Simulation summary

amorphous W64Nb36
functional: r²SCAN
remark: a learned potential made the glass; some cells are partly ordered
Kubo-Greenwood resistivity at 300 K: 121 μΩ cm

non-crystalline Se-Ge (11 at.% Ge, balance Se)
functional: r2SCAN with HSE06's shift
remark: a learned potential made the glass
refractive index at 1550 nm: 2.549

non-crystalline HfAlON (25.9 at.% Hf, 14.6 at.% Al, 31.6 at.% O and 28 at.% N)
functional: r2SCAN+rVV10
remark: a learned potential made the glass; this method failed its lab check; its conductivities tend to be low
Allen-Feldman thermal conductivity (100 K): 0.352 W/(m K)
Allen-Feldman thermal conductivity (150 K): 0.493 W/(m K)
Allen-Feldman thermal conductivity (200 K): 0.611 W/(m K)
Allen-Feldman thermal conductivity (250 K): 0.703 W/(m K)
Allen-Feldman thermal conductivity (400 K): 0.862 W/(m K)
Allen-Feldman thermal conductivity (500 K): 0.914 W/(m K)

non-crystalline Se-Ge-Sb (36 at.% Ge and 26 at.% Sb, balance Se)
functional: r²SCAN
remark: a learned potential made the glass
static dielectric constant: 24.137

amorphous Zr2Al2O7, Ta on Zr's site, mean over sites
functional: HSE
remark: this method failed its lab check; a learned potential made the glass
transition level above valence band (+1/0): 4.32 eV
transition level below conduction band (+1/0): 0.95 eV
transition level above valence band (0/-1): 4.82 eV
transition level below conduction band (0/-1): 0.45 eV
transition level above valence band (+1/-1): 4.57 eV
transition level below conduction band (+1/-1): 0.70 eV

non-crystalline Nb2O5, Ta(Nb) center
functional: HSE
remark: this method failed its lab check; a learned potential made the glass; the carrier often lies away from the defect
standard deviation over sites of the transition level above valence band (0/-1): 0.10 eV
standard deviation over sites of the transition level above valence band (-1/-2): 0.29 eV
standard deviation over sites of the transition level above valence band (0/-2): 0.17 eV

a-W-Ti (28 at.% Ti, balance W)
functional: r²SCAN
remark: a learned potential made the glass; some cells are partly ordered
harmonic heat capacity (100 K): 0.113 J/(g K)
harmonic heat capacity (150 K): 0.140 J/(g K)
harmonic heat capacity (200 K): 0.152 J/(g K)
harmonic heat capacity (250 K): 0.158 J/(g K)
harmonic heat capacity (300 K): 0.162 J/(g K)
harmonic heat capacity (400 K): 0.166 J/(g K)

non-crystalline Si-doped HfO2 (13 cation % Si)
functional: r²SCAN
remark: a learned potential made the glass
static dielectric constant: 17.300

non-crystalline Ge3Se3S4
functional: r²SCAN
remark: a learned potential made the glass
static dielectric constant: 6.594

amorphous WO3, As on W's site
functional: HSE
remark: this method failed its lab check; a learned potential made the glass; often metastable
standard deviation over sites of the transition level above valence band (-1/-2): 0.35 eV

amorphous Si72Ti16Al12 oxide
functional: r2SCAN+rVV10
remark: a learned potential made the glass
density: 2.49 g/cm³

non-crystalline Al-Ti-O (cation ratio Al:Ti = 92:8)
functional: r²SCAN
remark: a learned potential made the glass
static dielectric constant: 9.144

non-crystalline AlSiON (20.8 at.% Al, 20.8 at.% Si, 29.2 at.% O and 29.2 at.% N)
functional: r2SCAN+rVV10
remark: a learned potential made the glass
harmonic heat capacity (100 K): 0.201 J/(g K)
harmonic heat capacity (150 K): 0.362 J/(g K)
harmonic heat capacity (200 K): 0.509 J/(g K)
harmonic heat capacity (250 K): 0.633 J/(g K)
harmonic heat capacity (300 K): 0.737 J/(g K)
harmonic heat capacity (400 K): 0.887 J/(g K)

amorphous Ti66W22Nb12 oxide
functional: r2SCAN+rVV10
remark: a learned potential made the glass
density: 4.71 g/cm³

non-crystalline Hf-Si-Zr-O (cation ratio Hf:Si:Zr = 62:27:11)
functional: r2SCAN+rVV10
remark: a learned potential made the glass
harmonic heat capacity (100 K): 0.136 J/(g K)
harmonic heat capacity (150 K): 0.204 J/(g K)
harmonic heat capacity (200 K): 0.258 J/(g K)
harmonic heat capacity (250 K): 0.300 J/(g K)
harmonic heat capacity (300 K): 0.332 J/(g K)
harmonic heat capacity (400 K): 0.376 J/(g K)

amorphous Zn66In21Ga13 oxide
functional: r2SCAN with HSE06's shift
remark: a learned potential made the glass
refractive index at 633 nm: 2.085

non-crystalline In-Sn-Hf-O (cation ratio In:Sn:Hf = 76:17:7)
functional: r2SCAN+rVV10
remark: a learned potential made the glass
density: 6.965 g/cm³
Young's modulus: 107.386 GPa
mean coordination of the cations: 5.717
mean bond length: 2.139 Å
formation energy: -1.928 eV/atom

amorphous Hf57Al23Mg20 oxide
functional: r2SCAN+rVV10
remark: a learned potential made the glass
Cahill-Pohl minimum thermal conductivity at 300 K: 1.0 W/(m K)
Cahill-Pohl minimum thermal conductivity at high temperature: 1.2 W/(m K)
longitudinal speed of sound: 5.36 km/s
transverse speed of sound: 2.84 km/s

non-crystalline aluminum hafnium silicon oxide (Al0.55Hf0.35Si0.1O1.725)
functional: r2SCAN+rVV10
remark: a learned potential made the glass
density: 5.80 g/cm³

non-crystalline SiN0.562 (mass density 2.818 g cm⁻³)
functional: r2SCAN+rVV10
remark: a learned potential made the glass
harmonic heat capacity (500 K): 0.899 J/(g K)
harmonic heat capacity (600 K): 0.947 J/(g K)

amorphous In37Sn34Zn29 oxide
functional: r2SCAN+rVV10
remark: a learned potential made the glass
Cahill-Pohl minimum thermal conductivity at 300 K: 0.93 W/(m K)
Cahill-Pohl minimum thermal conductivity at high temperature: 1.0 W/(m K)
longitudinal speed of sound: 5.04 km/s
transverse speed of sound: 2.57 km/s

amorphous Si90B10 oxynitride with 85% N
functional: r2SCAN+rVV10
remark: a learned potential made the glass
density: 2.896 g/cm³
Young's modulus: 224.187 GPa
mean coordination of the cations: 3.926
mean bond length: 1.706 Å
formation energy: -1.272 eV/atom

non-crystalline Ge-S-Si (36 at.% S and 16 at.% Si, balance Ge)
functional: r2SCAN+rVV10
remark: a learned potential made the glass
harmonic heat capacity (500 K): 0.467 J/(g K)
harmonic heat capacity (600 K): 0.474 J/(g K)

non-crystalline hafnium tantalum magnesium aluminum oxide (Hf0.49Ta0.23Mg0.17Al0.11O1.89)
functional: r2SCAN+rVV10
remark: a learned potential made the glass
electronic dielectric constant: 4.06
static dielectric constant: 18.1